r²SCAN molecular dynamics run on chlorine-modified silicon (100) (starting surface: clean, p(2×2) asymmetric dimers, amount added: 6.8 atoms/nm²), recoil ejection of Cl from the surface, PKA: outermost Cl with 1 Cl–Si bond to the surface, E_PKA = 5.109 eV, direction: outward normal, cell: 1.18 nm², temperature: 0 K, one trajectory finished: potential energy gain after 10.13 fs = 0.96 eV, potential energy gain after 22.52 fs = 2.16 eV, potential energy gain after 38.03 fs = 3.20 eV, potential energy gain after 58.63 fs = 4.00 eV, potential energy gain after 82.47 fs = 4.23 eV
r²SCAN molecular dynamics run on free sheet of graphene, one impact of a neutral 35 eV Ar atom, perpendicular incidence, nominal impact point 0.1 Å from the midpoint of the top layer's widest interatomic gap, incidence axis 1.32 and 1.36 Å from C atoms in that layer, Ts = 0 K, depth zero at the host's topmost atom and increasing into the bulk (remark: one trajectory, not a mean) finished: potential energy gain after 62.7 fs = 16.18 eV, potential energy gain after 85.6 fs = 15.79 eV, potential energy gain after 108.9 fs = 14.40 eV, potential energy gain after 150.5 fs = 15.76 eV
r²SCAN molecular dynamics run on NH2- and NH-terminated a-Si3N4 (rearranged structure), one impact of a neutral 25 eV Ar atom, incident at 90° to the surface plane, undeflected path 1.12 Å from N and 0.41 Å from Si, respectively 4.2 and 5.2 Å beneath the highest host atom, depth positive below that atom, target temperature 0 K (remark: the total energy wasn't well conserved; one trajectory, not a mean; a learned potential made the glass) finished: potential energy gain after 1.2 fs = -0.01 eV, potential energy gain after 7.1 fs = 0.06 eV, potential energy gain after 13 fs = 0.27 eV, potential energy gain after 19 fs = 0.57 eV, potential energy gain after 25 fs = 0.91 eV, potential energy gain after 31.1 fs = 2.16 eV
r²SCAN molecular dynamics run on bare Pt(111) surface, one impact of a neutral 4 eV Xe atom, projectile launched 45° from the normal, aimed to miss one top-layer platinum atom by 1.63 Å and another by 1.95 Å, 0 K substrate, depths taken from the highest host atom, negative above it (remark: one trajectory, not a mean) finished: potential energy gain after 501.9 fs = 0.69 eV
r²SCAN molecular dynamics run on Cl:Si0.5Ge0.5(100)-2×1 with one terminal Cl on each of the two atoms of every dimer, one impact of a neutral 50 eV Ar atom, incident along the normal, aimed at a point 0.1 Å from the middle of the widest gap between the top atoms, on a line that passes 1.85 Å from Ge 1.2 Å below the top and 0.23 Å from Ge 2.5 Å below the top, slab at 0 K, depths below the host's highest atom, negative above it (remark: one trajectory, not a mean) finished: potential energy gain after 26.1 fs = 1.16 eV, potential energy gain after 30.4 fs = 3.66 eV, potential energy gain after 41.2 fs = 34.23 eV, potential energy gain after 88.1 fs = 25.84 eV, potential energy gain after 156.6 fs = 18.38 eV, potential energy gain after 201.6 fs = 14.36 eV
r²SCAN molecular dynamics run on initially bare Cu(111), after adding 9.1 Cl per nm², one impact of a neutral 25 eV Ar atom, incident along the normal, aimed at a point 0.1 Å from the middle of the widest gap between the top atoms, on a line that passes 0.09 Å from Cu 0.5 Å below the top and 1.39 Å from Cu 2.5 Å below the top, slab at 0 K, depths below the host's highest atom, negative above it (remark: one trajectory, not a mean) finished: potential energy gain after 1.2 fs = -0.06 eV, potential energy gain after 7.1 fs = -0.03 eV, potential energy gain after 13 fs = 0.17 eV, potential energy gain after 19 fs = 1.17 eV, potential energy gain after 25.5 fs = 12.18 eV, potential energy gain after 28.3 fs = 16.40 eV
r²SCAN molecular dynamics run on bare W(100) surface, one impact of a neutral 8 eV He atom, incidence: normal, impact parameters: 1.21 Å and 1.58 Å (two first-layer W atoms), slab temperature: 0 K, depth origin: topmost host atom, positive downward (remark: one trajectory, not a mean) finished: potential energy gain after 0.7 fs = 0.05 eV, potential energy gain after 4 fs = 0.19 eV, potential energy gain after 7.4 fs = 0.55 eV, potential energy gain after 10.9 fs = 1.62 eV, potential energy gain after 16.1 fs = 5.86 eV, potential energy gain after 20.4 fs = 7.25 eV
r²SCAN molecular dynamics run on ML MoS2, one impact of a neutral 5 eV H atom, incident along the normal, aimed at a point 0.1 Å from the highest Mo atom, on a line that passes 1.77 Å from S at the top and 1.80 Å from S at the top, slab at 0 K, depths below the host's highest atom, negative above it (remark: one trajectory, not a mean) finished: potential energy gain after 12.3 fs = 0.79 eV, potential energy gain after 14.5 fs = 0.25 eV, potential energy gain after 16.6 fs = 0.04 eV, potential energy gain after 18.7 fs = -0.01 eV, potential energy gain after 20.8 fs = 0.03 eV, potential energy gain after 22.9 fs = 0.08 eV
r²SCAN molecular dynamics run on rearranged form of amorphous SiO2 with F, one impact of a neutral 35 eV Ar atom, incident along the normal, aimed at a point 0.1 Å from the middle of the widest gap between the top atoms, on a line that passes 1.84 Å from F 0.5 Å below the top and 1.56 Å from O 1.2 Å below the top, slab at 0 K, depths below the host's highest atom, negative above it (remark: the total energy wasn't well conserved; one trajectory, not a mean; a learned potential made the glass) finished: potential energy gain after 411.3 fs = 10.20 eV, potential energy gain after 452.8 fs = 9.44 eV
r²SCAN molecular dynamics run on pristine (-111) facet of m-HfO2, one impact of a neutral 15 eV Ar atom, incident along the normal, aimed at a point 0.1 Å from the middle of the widest gap between the top atoms, on a line that passes 0.30 Å from O 2.0 Å below the top and 1.78 Å from Hf 1.5 Å below the top, slab at 0 K, depths below the host's highest atom, negative above it (remark: one trajectory, not a mean) finished: potential energy gain after 50.9 fs = 12.08 eV, potential energy gain after 69.4 fs = 6.70 eV, potential energy gain after 82 fs = 6.14 eV, potential energy gain after 93.4 fs = 5.65 eV, potential energy gain after 104.3 fs = 5.47 eV, potential energy gain after 115.1 fs = 4.78 eV
r²SCAN molecular dynamics run on surface obtained by adding 5.6 F atoms per nm² to the bare (100) face of TiN, recoil ejection of F from the surface, PKA: outermost F with 1 F–Ti bond to the surface, E_PKA = 6.625 eV, direction: outward normal, cell: 0.71 nm², temperature: 0 K, one trajectory (remark: the fragment may still share charge with the slab where its flight was stopped) finished: potential energy gain after 6.85 fs = 1.47 eV, potential energy gain after 14.96 fs = 3.09 eV, potential energy gain after 23.1 fs = 4.06 eV, potential energy gain after 34.72 fs = 4.78 eV, potential energy gain after 47.89 fs = 5.03 eV
r²SCAN molecular dynamics run on bare Mo(110) surface, one impact of a neutral 5 eV Cl atom, normal incidence, aimed 0.1 Å from the topmost Mo atom, impact parameters 0.10 Å to top-layer Mo and 1.47 Å to Mo lying 2.1 Å below the top, slab temperature 0 K, depth measured from the topmost host atom (negative above it) (remark: one trajectory, not a mean) finished: potential energy gain after 1.3 fs = -2.00 eV, potential energy gain after 11.2 fs = -3.07 eV, potential energy gain after 20.5 fs = -3.60 eV, potential energy gain after 31.4 fs = 3.48 eV, potential energy gain after 37.1 fs = 0.09 eV, potential energy gain after 53.1 fs = -1.47 eV
r²SCAN molecular dynamics run on bare α-Al2O3(1-102), recoil ejection of O from the surface, outward normal impulse on an outermost oxygen atom bound to the surface via 3 aluminum neighbors, recoil energy 11.69 eV, one trajectory in a 1.22 nm² simulation cell at 0 K finished: potential energy gain after 4.62 fs = 1.37 eV, potential energy gain after 9.76 fs = 3.92 eV, potential energy gain after 14.81 fs = 5.89 eV, potential energy gain after 22.38 fs = 7.71 eV, potential energy gain after 32.19 fs = 9.04 eV, potential energy gain after 44.05 fs = 9.67 eV
r²SCAN molecular dynamics run on bare Al(100) surface, recoil ejection of Al from the surface, kick 50° from the outward normal at a random open azimuth to the Al atom, which has 8 Al-Al bonds to the surface and is outermost, 1.27 nm² cell at 0 K, one trajectory after a recoil of 7.923 eV finished: potential energy gain after 10.91 fs = 0.65 eV, potential energy gain after 21.13 fs = 1.10 eV, potential energy gain after 31.61 fs = 1.12 eV, potential energy gain after 42.28 fs = 1.55 eV, potential energy gain after 54.71 fs = 2.08 eV, potential energy gain after 66.2 fs = 2.48 eV